Computed values

We ran PBE+D4 on a neutral boron vacancy (V_B) in wurtzite boron phosphide (space group P63mc) (supercell size: 36 atoms, chemical potential limit: P-rich) (remark: doubtful: it includes the strain energy of another functional's geometry) and found that its formation energy is 3.07 eV. We ran SevenNet-0 (machine-learned potential) on a neutral I vacancy in CsRbI2 (space group R-3m) (28-atom cell, from the pure elements) and found that its formation energy is 1.71 eV. When a neutral Mo vacancy (site 2 of 2) in δ-MoN (space group P63mc) (32-atom cell, Mo-rich) is calculated with DFT-LDA (remark: doubtful), the formation energy is 1.61 eV. When a neutral In vacancy (next to 3 As and 1 Sb) in In3AsSb2 (space group P3m1) (24-atom cell, from the pure elements) is calculated with DFT (PBEsol), the formation energy is 2.78 eV. We ran DFT (PBEsol) on a neutral sodium vacancy (V_Na) (site 3 of 4) in Na6AsPS8 (space group P-4) (vs. pure elements, 32 atoms/cell) and found that its formation energy is 2.89 eV. When a neutral C vacancy (site 2 of 2) in graphite (C) (space group P63/mmc) (48-atom cell, from the pure elements) is calculated with SCC-DFTB+LJ (tight binding) (remark: doubtful: it includes the strain energy of another functional's geometry), the formation energy is 8.39 eV. We ran PBE+D3(BJ) on a neutral hydrogen interstitial defect (H_i) in B1 zinc oxide (supercell size: 32 atoms, chemical potential limit: Zn-rich) and found that its formation energy is 1.95 eV. We ran MACE-MPA-0 (machine-learned potential) on a neutral Ta-on-Be antisite in Be2TaVB2 (space group P-6m2) (24-atom cell, from the pure elements) and found that its formation energy is 6.77 eV. When a neutral lithium interstitial defect (Li_i) in ordered Ge0.5Si0.5O2 (space group C2221) (vs. pure elements, 24 atoms/cell) is calculated with PET-MAD-S 1.6 (machine-learned potential), the formation energy is -1.58 eV. When a neutral Ti-on-Sc antisite in Sc3TiN4 (space group Pm-3m) (32-atom cell, from the pure elements) is calculated with DFT (PBE), the formation energy is 0.32 eV. We ran r²SCAN+D3(BJ) on a neutral phosphorus-on-arsenic antisite (P_As) (next to 1 Al and 3 Ga) in Ga3AlPAs3 (space group R3m) (vs. pure elements, 32 atoms/cell) (remark: doubtful: it includes the strain energy of another functional's geometry) and found that its formation energy is -0.12 eV. We ran PBE+D3(BJ) on a neutral sulfur vacancy (V_S) (site 4 of 4) in Hf2S2TeSe (space group P3m1) (vs. pure elements, 36 atoms/cell) and found that its formation energy is 4.28 eV. We ran r²SCAN+SOC on a neutral lanthanum vacancy (V_La) in La4InSnGe4 (space group P4/m) (vs. pure elements, 30 atoms/cell) (remark: doubtful: it includes the strain energy of another functional's geometry) and found that its formation energy is 3.61 eV. When a neutral manganese-on-aluminum antisite (Mn_Al) in MnCuAl4 (space group I422) (vs. pure elements, 24 atoms/cell) is calculated with MACE-MPA-0 (machine-learned potential), the formation energy is 0.78 eV. We ran PET-OMat-S (machine-learned potential) on a neutral hydrogen vacancy (V_H) in epsilon-hafnium dihydride (space group I4/mmm) (supercell size: 24 atoms, chemical potential limit: H-rich) and found that its formation energy is 0.72 eV. We ran WC on a neutral yttrium-on-gallium antisite (Y_Ga) in YScGaN3 (space group P3m1) (vs. pure elements, 24 atoms/cell) (remark: doubtful: it includes the strain energy of another functional's geometry) and found that its formation energy is -2.42 eV. When a neutral tungsten vacancy (V_W) in W2MoSi6 (space group C222) (vs. pure elements, 36 atoms/cell) is calculated with r2SCAN meta-GGA (remark: doubtful: it includes the strain energy of another functional's geometry), the formation energy is 2.53 eV. When a neutral aluminum vacancy (V_Al) in ordered Ga0.5Al0.5N (space group P3m1) (vs. pure elements, 36 atoms/cell) is calculated with MACE-MPA-0 (machine-learned potential), the formation energy is 8.32 eV. When a neutral boron vacancy (V_B) in yttrium hexaboride (space group Pm-3m) (supercell size: 28 atoms, chemical potential limit: B-rich) is calculated with WC (remark: doubtful: it includes the strain energy of another functional's geometry), the formation energy is 2.66 eV. We ran DFT (PBEsol) on a neutral C interstitial in Ca4In2N (space group I41/amd) (28-atom cell, from the pure elements) and found that its formation energy is 2.18 eV. We ran DFT (PBE) on neutral interstitial gallium (Ga_i) in Ga3PSb2 (space group P3m1) (vs. pure elements, 24 atoms/cell) (remark: doubtful: it includes the strain energy of another functional's geometry) and found that its formation energy is 1.95 eV. We ran r²SCAN+D3(BJ) on a neutral molybdenum vacancy (V_Mo) (site 1 of 2) in ordered W0.25Mo0.75Se2 (space group P-6m2) (vs. pure elements, 36 atoms/cell) and found that its formation energy is 5.73 eV. When a neutral gallium-on-aluminum antisite (Ga_Al) in GaAlO3 (space group R3c) (vs. pure elements, 40 atoms/cell) is calculated with SevenNet-0+D3(BJ) (machine-learned potential), the formation energy is 3.10 eV. When a neutral aluminum vacancy (V_Al) (site 3 of 5) in NiCuAl5 (space group R3m) (vs. pure elements, 28 atoms/cell) is calculated with r²SCAN+rVV10, the formation energy is 0.93 eV. We ran PET-OMat-S (machine-learned potential) on a neutral nitrogen vacancy (V_N) (site 5 of 6) in YSc3In2N6 (space group Pmm2) (vs. pure elements, 24 atoms/cell) and found that its formation energy is 2.08 eV. We ran r2SCAN meta-GGA on a neutral hydrogen interstitial defect (H_i) in MgGa3 (space group P63/mmc) (supercell size: 24 atoms, chemical potential limit: Mg-rich) (remark: doubtful) and found that its formation energy is 0.58 eV. When a neutral gallium vacancy (V_Ga) (site 2 of 2) in gamma-gallium selenide (-1.5% biaxial (0001) strain, 28-atom supercell, Se-rich conditions) is calculated with PBE+D3(BJ), the formation energy is 1.24 eV. We ran PET-MAD-S 1.6 (machine-learned potential) on a neutral selenium-on-platinum antisite (Se_Pt) (next to 3 S and 3 Se) in TiPt2S2Se4 (space group P3m1) (vs. pure elements, 36 atoms/cell) (remark: doubtful: it includes the strain energy of another functional's geometry) and found that its formation energy is 2.55 eV. We ran PET-OMat-S (machine-learned potential) on a neutral magnesium vacancy (V_Mg) in MgCdSSe (space group P3m1) (vs. pure elements, 36 atoms/cell) and found that its formation energy is 4.79 eV. We ran PET-MAD-S 1.6+D3(BJ) (machine-learned potential) on a neutral bismuth vacancy (V_Bi) in bismuth antimonide (space group R3m) (supercell size: 32 atoms, chemical potential limit: Bi-rich) and found that its formation energy is 1.93 eV. We ran DFT (PBEsol) on neutral interstitial rubidium (Rb_i) in rubidium auride (space group Pm-3m) (supercell size: 32 atoms, chemical potential limit: Rb-rich) and found that its formation energy is 0.02 eV. We ran DFT (PBEsol) on a neutral Si vacancy (4-fold site) in YPt2Si2 (space group P4/nmm) (30-atom cell, from the pure elements) and found that its formation energy is 1.62 eV.